DFT results

At the r²SCAN+rVV10 level, the reaction O-H* + AlCl3 → O-AlCl2* + HCl on amorphous SiO₂ film surface with an areal OH density of 4.1/nm² (1.45 nm² periodic slab model) (remark: this method missed its lab check on barriers; one patch of a glass that a learned potential made; the slab has a lower form) shows a ΔETS (vs. separated reactants) of -1.20 eV.